Within PBEsol, TiNiB in Cmcm is found to have an electronic DOS in a window of about ±0.2 eV centered on the Fermi energy of 0.608 states/eV per atom, a G_VRH of 143.6 GPa, a Young's modulus (Voigt–Reuss–Hill average) of 354.9 GPa, a Drude plasma energy ħω_p averaged over directions of 4.342 eV, a direction-averaged ρλ of 10.06 10⁻¹⁶ Ω m² and a Poisson's ratio (Hill) of 0.235. Within WC, La2CuSi3 in P-6m2 (on the lattice of La2AgSi3) (remark: doubtful) is found to have an electronic DOS in a window of about ±0.2 eV centered on the Fermi energy of 0.584 states/eV per atom. TiRh2Li in P4/mmm was studied in r2SCAN+rVV10, where its electronic DOS in a window of about ±0.2 eV centered on the Fermi energy equals 0.395 states/eV per atom and its mean magnitude of the group velocity on the Fermi surface equals 5.948 10⁵ m/s. Within rMS-RPBEl, Au2AgIn2Sn in P-4m2 (-0.75% (001) biaxial strain) is found to have an electronic DOS in a window of about ±0.2 eV centered on the Fermi energy of 0.344 states/eV per atom and a mean in-plane stress (negative in compression) of -0.383 GPa. Sr6AlFeO2 in Fm-3m (under uniaxial strain of -1.5% in the [111] direction) was studied in LDA, where its electronic DOS in a window of about ±0.2 eV centered on the Fermi energy equals 1.232 states/eV per atom, its spin polarization P close to the Fermi level equals -53.60 % and its largest atomic spin magnetic moment equals 2.771 Bohr magnetons. LaTaGe in P4/nmm was studied in PBEsol, where its electronic DOS in a window of about ±0.2 eV centered on the Fermi energy equals 0.693 states/eV per atom, its G_VRH equals 25.64 GPa, its Young's modulus (Voigt–Reuss–Hill average) equals 69.60 GPa, its C11 equals 123.8 GPa, its C12 equals 105.6 GPa and its C13 equals 44.39 GPa. TaZr3C2N2 in P-6m2 (keeping the TaNb3C2N2 lattice) was studied in PBEsol, where its electronic DOS in a window of about ±0.2 eV centered on the Fermi energy equals 0.341 states/eV per atom. Zr2Al in P-62m was studied in PBEsol, where its electronic DOS in a window of about ±0.2 eV centered on the Fermi energy equals 0.884 states/eV per atom. NdIrSi3 in I4mm was studied in PBEsol+U, where its electronic DOS in a window of about ±0.2 eV centered on the Fermi energy equals 0.305 states/eV per atom, its spin polarization P close to the Fermi level equals 3.03 % and its largest atomic spin magnetic moment equals 2.871 Bohr magnetons. Ge5C3 in Cm (-1% biaxial strain in the (001) plane) was studied in GFN1-xTB (tight binding), where its electronic DOS in a window of about ±0.2 eV centered on the Fermi energy equals 0.170 states/eV per atom, its strain energy equals 1.214 meV atom⁻¹ and its mean in-plane stress (negative in compression) equals -0.815 GPa. Within r2SCAN, ordered Sn0.375Ge0.375Si0.25 in P3m1 is found to have an electronic DOS in a window of about ±0.2 eV centered on the Fermi energy of 0.032 states/eV per atom. Within r2SCAN, CaScCu2Si2 in P-3m1 is found to have an electronic DOS in a window of about ±0.2 eV centered on the Fermi energy of 0.412 states/eV per atom, a Drude plasma energy ħω_p averaged over directions of 3.662 eV, an in-plane Drude plasma frequency of 3.895 eV, an intraband plasma energy for polarisation parallel to the c axis of 3.146 eV, a direction-averaged ρλ of 17.95 10⁻¹⁶ Ω m² and an ab-plane ρ × λ of 17.07 10⁻¹⁶ Ω m². Within SCAN, Cd4SnS5 in I4/mmm is found to have an electronic DOS in a window of about ±0.2 eV centered on the Fermi energy of 0.085 states/eV per atom. SrAg5 in F-43m (on the lattice of CaAg5) was studied in vdW-DF, where its electronic DOS in a window of about ±0.2 eV centered on the Fermi energy equals 0.440 states/eV per atom. WVS3Te in P3m1 was studied in LDA, where its electronic DOS in a window of about ±0.2 eV centered on the Fermi energy equals 0.495 states/eV per atom, its spin polarization P close to the Fermi level equals -31.35 % and its largest atomic spin magnetic moment equals 0.451 Bohr magnetons. Within WC, BAl4Sb3As2 in R3m is found to have an electronic DOS in a window of about ±0.2 eV centered on the Fermi energy of 0.054 states/eV per atom. Within SCAN, HfNb2 in P-6m2 is found to have an electronic DOS in a window of about ±0.2 eV centered on the Fermi energy of 1.109 states/eV per atom and a mean magnitude of the group velocity on the Fermi surface of 3.539 10⁵ m/s. PbTiSe3 in P4mm was studied in PBEsol, where its electronic DOS in a window of about ±0.2 eV centered on the Fermi energy equals 0.144 states/eV per atom. Within PBEsol, IrGe in P2_13 is found to have an electronic DOS in a window of about ±0.2 eV centered on the Fermi energy of 0.175 states/eV per atom. LiFe2Si in Fm-3m was studied in HISS, where its electronic DOS in a window of about ±0.2 eV centered on the Fermi energy equals 0.349 states/eV per atom, its spin polarization P close to the Fermi level equals -55.89 % and its largest atomic spin magnetic moment equals 3.302 Bohr magnetons. Within r2SCAN, YZn3Al2 in P6/mmm is found to have an electronic DOS in a window of about ±0.2 eV centered on the Fermi energy of 0.471 states/eV per atom, a Drude plasma energy ħω_p averaged over directions of 5.303 eV, an in-plane Drude plasma frequency of 5.133 eV, an intraband plasma energy for polarisation parallel to the c axis of 5.627 eV, a direction-averaged ρλ of 11.70 10⁻¹⁶ Ω m² and an ab-plane ρ × λ of 12.03 10⁻¹⁶ Ω m². HfZrCB in P4/mmm was studied in HSE06, where its electronic DOS in a window of about ±0.2 eV centered on the Fermi energy equals 0.281 states/eV per atom and its mean magnitude of the group velocity on the Fermi surface equals 8.616 10⁵ m/s. Within PBEsol, MgAg3 in P63/mmc is found to have an electronic DOS in a window of about ±0.2 eV centered on the Fermi energy of 0.265 states/eV per atom. Within AM05, ordered Sn0.375Ge0.25Si0.375 in P3m1 is found to have an electronic DOS in a window of about ±0.2 eV centered on the Fermi energy of 0.177 states/eV per atom.